DFT results

crystal  system  method  remark  result
hydrogenated amorphous carbon (a-C:H, 36 at.% H, C96H54 cell)  one H2O molecule, static, min.-energy site, 1 cell, d(center–nearest atom) = 2.55 Å in pristine glass, min. contact d(H···H) = 2.18 Å  r²SCAN+rVV10  the glass is a bond-switching model; for the intact gas, which may also react with the glass  7th highest harmonic frequency of the guest (host atoms fixed) 150 cm-1; 8th highest harmonic frequency of the guest (host atoms fixed) 100 cm-1; 9th highest harmonic frequency of the guest (host atoms fixed) 70 cm-1
non-crystalline Si4O5N2  one Cl2 molecule, at rest in the lowest-energy site of one cell, centered 2.89 Å from the nearest atom of the pristine glass, shortest contact Cl–O 3.02 Å  r²SCAN+rVV10  a learned potential made the glass; for the intact gas, which may also react with the glass  highest harmonic frequency of the guest (host atoms fixed) 540 cm-1; 2nd highest guest harmonic frequency in the frozen-host approximation 140 cm-1; 3rd highest harmonic normal-mode frequency of the gas species with the glass network fixed 120 cm-1; 4th highest harmonic frequency of the guest (host atoms fixed) 90 cm-1; 5th highest harmonic frequency of the guest (host atoms fixed) 80 cm-1; 6th highest harmonic frequency of the guest (host atoms fixed) 40 cm-1
densified amorphous SiO2 network  one CH4 molecule, transition state with closest guest–host pair H···O at 1.99 Å, in one cell's bottleneck, bounded by a ring of 7 Si plus 7 O and centred 1.84 Å from the nearest atom of the glass without the guest  r²SCAN+rVV10  the glass is a bond-switching model  highest harmonic frequency of the guest (host atoms fixed) 3310 cm-1; 2nd highest guest harmonic frequency in the frozen-host approximation 3250 cm-1; 3rd highest harmonic normal-mode frequency of the gas species with the glass network fixed 3220 cm-1; 4th highest harmonic frequency of the guest (host atoms fixed) 3110 cm-1; 5th highest harmonic frequency of the guest (host atoms fixed) 1620 cm-1; 6th highest harmonic frequency of the guest (host atoms fixed) 1610 cm-1
organosilica glass (SiCOH) with Si:CH3 = 3:2 (model composition Si27C18O45H54)  one CO molecule, at rest in the lowest-energy site of one cell, centered 2.77 Å from the nearest atom of the pristine glass, shortest contact C–H 2.60 Å  r²SCAN+rVV10  the glass is a bond-switching model  highest harmonic frequency of the guest (host atoms fixed) 2180 cm-1; 2nd highest guest harmonic frequency in the frozen-host approximation 140 cm-1; 3rd highest harmonic normal-mode frequency of the gas species with the glass network fixed 130 cm-1; 4th highest harmonic frequency of the guest (host atoms fixed) 100 cm-1; 5th highest harmonic frequency of the guest (host atoms fixed) 80 cm-1; 6th highest harmonic frequency of the guest (host atoms fixed) 60 cm-1
amorphous SiOCN with 11 at.% H (Si40O40N18C10H14 model)  one N2 molecule, at one cell's bottleneck, in a ring of 7 Si, 2 N and 5 O atoms, centred 1.76 Å from the nearest atom of the undisturbed glass, closest contact N to O 2.38 Å, at the transition state  r²SCAN+rVV10  the glass is a bond-switching model; for the intact gas, which may also react with the glass  highest harmonic frequency of the guest (host atoms fixed) 2470 cm-1; 2nd highest guest harmonic frequency in the frozen-host approximation 360 cm-1; 3rd highest harmonic normal-mode frequency of the gas species with the glass network fixed 330 cm-1; 4th highest harmonic frequency of the guest (host atoms fixed) 210 cm-1; 5th highest harmonic frequency of the guest (host atoms fixed) 200 cm-1
a-SiCN:H with 21 at.% H (modeled as Si46N32C26H28)  one HF molecule, at rest in the lowest-energy site of one cell, centered 2.47 Å from the nearest atom of the pristine glass, shortest contact H–N 1.53 Å  r²SCAN+rVV10  the glass is a bond-switching model; for the intact gas, which may also react with the glass  highest harmonic frequency of the guest (host atoms fixed) 2380 cm-1; 2nd highest guest harmonic frequency in the frozen-host approximation 1130 cm-1; 3rd highest harmonic normal-mode frequency of the gas species with the glass network fixed 1010 cm-1; 4th highest harmonic frequency of the guest (host atoms fixed) 260 cm-1; 5th highest harmonic frequency of the guest (host atoms fixed) 150 cm-1; 6th highest harmonic frequency of the guest (host atoms fixed) 90 cm-1
amorphous SiN:H network in which H makes up 20% of the atoms (Si44N62H26 cell)  one N2 molecule, at rest in the lowest-energy site of one cell, centered 2.9 Å from the nearest atom of the pristine glass, shortest contact N–H 2.42 Å  r²SCAN+rVV10  the glass is a bond-switching model; for the intact gas, which may also react with the glass  highest harmonic frequency of the guest (host atoms fixed) 2490 cm-1; 2nd highest guest harmonic frequency in the frozen-host approximation 100 cm-1; 3rd highest harmonic normal-mode frequency of the gas species with the glass network fixed 90 cm-1; 4th highest harmonic frequency of the guest (host atoms fixed) 80 cm-1; 5th highest harmonic frequency of the guest (host atoms fixed) 40 cm-1; 6th highest harmonic frequency of the guest (host atoms fixed) 40 cm-1
methyl-terminated OSG (SiCOH) with Me/Si ≈ 0.33 (Si30C10O55H30 cell)  one Ne atom, at rest in the lowest-energy site of one cell, centered 3.03 Å from the nearest atom of the pristine glass, shortest contact Ne–O 3.04 Å  r²SCAN+rVV10  the glass is a bond-switching model  highest harmonic frequency of the guest (host atoms fixed) 60 cm-1; 2nd highest guest harmonic frequency in the frozen-host approximation 50 cm-1